Computed values

| formula | space group | case | functional | energy relative to the unstrained structure [meV per atom] | stress along the uniaxial loading direction (positive for tension) [GPa] |
|---|---|---|---|---|---|
| beta-Sn3N4 | P6_3/m | +3% [0001] uniaxial strain | PBE | 9.254 | 5.758 |
| Fe2TiO5 | Cmc2_1 | +3% [100] uniaxial strain | rigid-ion Morse (force field) | 6.887 | 6.552 |